DFT results

crystal, symmetry, functional, remark, formation energy [eV/atom], measured
LuCuAl, No. 194, PET-OMAD-S (machine-learned potential), -, -0.36, -
AgZn₂InSe₄, No. 121, GGA-PBEsol, -, -0.51, -
CdIn₂SnO₆, No. 146, MS1, doubtful: it includes the strain energy of another functional's geometry, -1.56, -
Tl₂Na₂TiTe₄, No. 21, LDA, doubtful: it includes the strain energy of another functional's geometry, -0.46, -
Co3N, P-6m2, GGA-PBEsol, -, 0.04, Co3N (P6322): formation enthalpy 2 kcal/mol (298 K)
SrCaO₂, No. 123, MACE-MPA-0 (machine-learned potential), -, -2.93, -
germanium(IV) oxide (GeO₂), No. 82, LDA, doubtful: it includes the strain energy of another functional's geometry, -1.89, "GeO2 (hexagonal, P3121): formation enthalpy -552.3 kJ/mol (298 K)"
MgZn₄S₅, No. 82, r2SCAN+D3(BJ)-ATM, -, -1.16, -